transition-state theory on rev-vdW-DF2//r2SCAN+rVV10 (no better than guessing on published processes) run on bare Mo(110) versus methylated amorphous SiO2 (a model of SiOCH), with 2.8 Si-CH3 and 1.4 OH per nm², initial uptake of bis(ethylcyclopentadienyl)ruthenium after the inhibitor butanal (100 Pa; a layer with a one-molecule gap in each cell wherever it stays), 10 Pa precursor partial pressure (remark: this method missed its lab check on sticking probabilities; first steps on ideal surfaces, not a film's selectivity; one patch of a glass that a learned potential made; the slab may have a lower form; this approach missed its lab check on selectivity; uptake on Mo(110) may be too high; uptake on SiOCH may be too high) finished: log10 of the uptake rate ratio of Mo(110) to SiOCH at 250 °C = 0.7, log10 of the uptake rate ratio of Mo(110) to SiOCH at 350 °C = -0.1
B2GP-PLYP-D3(BJ)//ωB97X-D3(BJ) run on cleavage of the WO2–O bond in gas-phase WO3 (remark: not checked against measurements) finished: ΔE_diss(0 K) = 6.34 eV
transition-state theory on rev-vdW-DF2//r2SCAN+rVV10 (no better than guessing on published processes) run on bare Ru(0001) vs. amorphous Si3N4, NH2 and NH densities 4.3 and 4.3 nm⁻², initial uptake of bis(ethylcyclopentadienyl)ruthenium after the inhibitor diethyl sulfide (100 Pa; a layer with a one-molecule gap in each cell wherever it stays), 10 Pa precursor partial pressure (remark: this method missed its lab check on sticking probabilities; first steps on ideal surfaces, not a film's selectivity; one patch of a glass that a learned potential made; the slab has a lower form; this approach missed its lab check on selectivity; uptake on Ru(0001) is rough; uptake on Si3N4 is rough) finished: log10 of the uptake rate ratio of Ru(0001) to Si3N4 at 150 °C = 22.8, log10 of the uptake rate ratio of Ru(0001) to Si3N4 at 250 °C = 18.5, log10 of the uptake rate ratio of Ru(0001) to Si3N4 at 350 °C = 15.5
ωB97M-V/SMD//B3LYP-D4 run on aqueous reaction of water with the SiO2 model cluster Si(OH)3-OSi(OH)3 that breaks the Si–O bond, extra explicit H2O: 3, medium: pure water, mechanism: associative (remark: this method missed its lab check) finished: electronic energy of the reactant complex relative to the isolated reactants = -64.4 kJ/mol, electronic energy of the first transition state (Si–O bond formation with 2 hydrogen transfers) with respect to the isolated reactants = 16.8 kJ/mol, electronic energy of the intermediate adduct with respect to the isolated reactants = 13.8 kJ/mol, electronic energy of TS2 (Si-O bond cleavage and H transfer) relative to the separated reactants = 15.1 kJ/mol, electronic energy of the product complex relative to the isolated reactants = -45.3 kJ/mol
r2SCAN meta-GGA run on V_O in amorphous In-Zn-O (In:Zn = 1:5 at. ratio), site-averaged, Fermi level at the conduction band minimum (n-type limit), ½O2 reference (remark: a learned potential made the glass; not checked against measurements; some of its traps are shallow in r2SCAN, and may ionise in a larger cell) finished: defect formation energy E^f[X^q] for q = 0 = 3.71 eV
rev-vdW-DF2 run on CH2N adspecies on the Si termination of NiSi2(111) (remark: this method missed its lab check) finished: formation energy referenced to gas-phase CH4, NH3 and H2 = 1.58 eV
ωB97M-V//r2SCAN+rVV10 run on amorphous Si3N4 film surface with NH2 and NH site densities of 4.3 and 4.3 nm⁻², respectively, TiCl4 adsorbed on a full inhibitor layer of acetylacetone (enol) (bound by Hacac + NH2* → C5H7O2* + NH3; 3.4 per nm²), less one molecule per cell,, in-plane cell area 1.16 nm² (remark: not checked against measurements; one patch of a glass that a learned potential made; the slab has a lower form) finished: molecular adsorption energy (negative if bound) = -1.06 eV
r2SCAN ΔSCF on r2SCAN+rVV10 geometries run on non-crystalline SiO2 carrying 4.1 OH per nm² of surface, O atom (in a molecule with no bond to the surface; bonded to C; accepting 2 H bonds from O) of intact adsorbed benzaldehyde, adsorption density 0.69 nm⁻² (remark: its lab check passed, but had no case like this; one small patch, and a learned potential made the glass; the surface is metastable, as it has a lower form; at best metastable, as a reacted form is lower) finished: BE(O 1s) relative to E_vac of the surface prior to adsorption (single-line experimental calibration) = 538.03 eV, O 1s core-level shift with respect to the substrate line = -0.18 eV, O 1s core-level shift excluding final-state screening, relative to the same line of the substrate = 0.46 eV, O 1s final-state shift vs. the substrate line = -0.64 eV